Computed values

[transition-state theory on optB88-vdW//r2SCAN+rVV10] clean TiN(100), reaction MoO2(acac)2 → C10H13MoO6* + H* (by C-H scission, on the surface's metal atoms; MoO2(acac)2 = bis(acetylacetonato)dioxomolybdenum) at a full inhibitor layer of butanethiol (bound by BuSH → C4H9S* + ½ H2; 5.6 per nm²), 1.78 nm² periodic slab, gas held at 10 Pa (remark: not checked against measurements; from a constrained structure, not a true saddle; the reference layer relaxed to a lower form; with estimated vibrations): decadic logarithm of the reaction probability per incident molecule at 250 °C = -41.7
[transition-state theory on optB88-vdW//r2SCAN+rVV10] bare W(110), reaction Mo(PhEt)2 → C16H19Mo* + H* (by C-H scission; Mo(PhEt)2 = bis(ethylbenzene)molybdenum) at a full inhibitor layer of aniline (bound by aniline → C6H6N* + ½ H2; 2.7 per nm²), 1.48 nm² cell, gas at 10 Pa (remark: not checked against measurements; a structure isn't fully relaxed; with estimated vibrations): decadic logarithm of the reaction probability per incident molecule at 250 °C = -6.7
[transition-state theory on rev-vdW-DF2//r2SCAN+rVV10] amorphous SiO2 surface bearing 4.1 OH groups per nm², reaction [C2H3O2]* + Mo(PhEt)2 → [C2H3O2]Mo(PhEt)* + PhEt (Mo(PhEt)2 = bis(ethylbenzene)molybdenum) at a full inhibitor layer of acetic acid (bound by AcOH + OH* → C2H3O2* + H2O; 3.4 per nm²), less one molecule per cell,, 1.45 nm² periodic slab, gas held at 10 Pa (remark: not checked against measurements; from a constrained structure, not a true saddle; one patch of a glass that a learned potential made; the constraint may raise the top; the products lie above the transition state; the slab has a lower form; with estimated vibrations): decadic logarithm of the reaction probability per incident molecule at 250 °C = -16.9